We ran HSE on Ba2 Nb1 O6 Sn1 [Fm-3m] (remark: doubtful: it includes the strain energy of another functional's geometry) and found that its energy of mixing from BaNbO3 and BaSnO3 in the Pm-3m structure is 75.96 meV/atom.